{"compound": "perovskite VCdO₃", "space_group": "Pnma, no. 62", "method": "r²SCAN+DMFT at 600 K", "proportion of states on the magnetic ions at that gap's poorer edge [%]": 0.00}
{"compound": "manganese(III) fluoride", "space_group": "C2/c, no. 15", "method": "PBEsol+DMFT at 600 K", "proportion of states on the magnetic ions at that gap's poorer edge [%]": 77}
{"compound": "TiAlFeO₅", "space_group": "C2/m, no. 12", "system": "double counting: following, bands: pbesol, kelvin: 600", "method": "PBEsol+DMFT at 600 K", "proportion of states on the magnetic ions at that gap's poorer edge [%]": 0.00}
{"compound": "InFeF₆", "space_group": "R3̄, no. 148", "method": "PBEsol+DMFT at 600 K", "proportion of states on the magnetic ions at that gap's poorer edge [%]": 56}
{"compound": "cubic SrVO3", "space_group": "Pm-3m", "method": "r²SCAN+DMFT at 600 K", "proportion of states on the magnetic ions at that gap's poorer edge [%]": 0.00}
{"compound": "Ni₃NaO₅", "space_group": "Pnma, no. 62", "method": "r²SCAN+DMFT at 600 K", "proportion of states on the magnetic ions at that gap's poorer edge [%]": 30}
{"compound": "Fe2O2(TeO3)", "space_group": "P21/c", "method": "PBEsol+DMFT at 600 K", "proportion of states on the magnetic ions at that gap's poorer edge [%]": 42}
{"compound": "Gd2Ru2O7", "space_group": "Fd-3m", "method": "r²SCAN+DMFT at 600 K", "proportion of states on the magnetic ions at that gap's poorer edge [%]": 0.00}